| formula | symmetry | theory | result |
|---|---|---|---|
| TaVPt2 | Cmmm, orthorhombic | r2SCAN + spin-orbit coupling | MCA constant 0.74 MJ/m³; magneto-crystalline anisotropy energy E_MCA 0.28 meV per magnetic atom |
| Mn3NiIr12 | P4/mmm | r2SCAN + spin-orbit coupling | MCA constant -7.76 MJ/m³; magneto-crystalline anisotropy energy E_MCA -2.7 meV per magnetic atom |
| SrCa2RhO5 | Immm | r2SCAN + spin-orbit coupling | MCA constant 0.19 MJ/m³; magneto-crystalline anisotropy energy E_MCA 0.14 meV per magnetic atom |
| Mn2CoSi | Pmmm | r2SCAN + spin-orbit coupling | MCA constant 0.31 MJ/m³; magneto-crystalline anisotropy energy E_MCA 0.031 meV per magnetic atom; magnetic anisotropy field HK 1.5 T; magnetic hardness parameter κ 1.18; theoretical (BH)_max 56 kJ/m³ |
| NaMn(SCN)3·3H2O | P-3 | r2SCAN + spin-orbit coupling | MCA constant 0.0057 MJ/m³; magneto-crystalline anisotropy energy E_MCA 0.0094 meV per magnetic atom |
| NiPd5As | P4/mmm, tetragonal | r2SCAN + spin-orbit coupling | MCA constant 0.071 MJ/m³; magneto-crystalline anisotropy energy E_MCA 0.047 meV per magnetic atom |
| Rh5Pt7 | C2/m | r2SCAN + spin-orbit coupling | MCA constant 1.15 MJ/m³; magneto-crystalline anisotropy energy E_MCA 0.25 meV per magnetic atom; magnetic anisotropy field HK 7.1 T; magnetic hardness parameter κ 2.96; theoretical (BH)_max 33 kJ/m³ |
| LaGdN2 | R-3m, rhombohedral | r2SCAN + spin-orbit coupling | MCA constant -1.16 MJ/m³; magneto-crystalline anisotropy energy E_MCA -0.49 meV per magnetic atom |
| Mn4GeS8 | R-3m | r2SCAN + spin-orbit coupling | MCA constant -0.090 MJ/m³; magneto-crystalline anisotropy energy E_MCA -0.035 meV per magnetic atom |
| HfMnB4 | P6/mmm, hexagonal | r2SCAN + spin-orbit coupling | MCA constant -0.94 MJ/m³; magneto-crystalline anisotropy energy E_MCA -0.31 meV per magnetic atom |
| Ti3Mn2Cu | P4/mmm, tetragonal | r2SCAN + spin-orbit coupling | MCA constant -0.11 MJ/m³; magneto-crystalline anisotropy energy E_MCA -0.031 meV per magnetic atom |
| MoF4 | Fmmm, orthorhombic | r2SCAN + spin-orbit coupling | MCA constant 4.93 MJ/m³; magneto-crystalline anisotropy energy E_MCA 1.9 meV per magnetic atom |
| NiIrPt6 | I4/mmm, tetragonal | r2SCAN + spin-orbit coupling | MCA constant -1.23 MJ/m³; magneto-crystalline anisotropy energy E_MCA -0.90 meV per magnetic atom |
| GaCrRuO6 | P42nm | r2SCAN + spin-orbit coupling | MCA constant -1.33 MJ/m³; magneto-crystalline anisotropy energy E_MCA -0.37 meV per magnetic atom |
| Mn(SO2)2(AsF6)2 | Fdd2, orthorhombic | r2SCAN + spin-orbit coupling | MCA constant 0.0049 MJ/m³ |
| V2Co2Pt | P4/mbm, tetragonal | r2SCAN + spin-orbit coupling | MCA constant -0.29 MJ/m³; magneto-crystalline anisotropy energy E_MCA -0.055 meV per magnetic atom |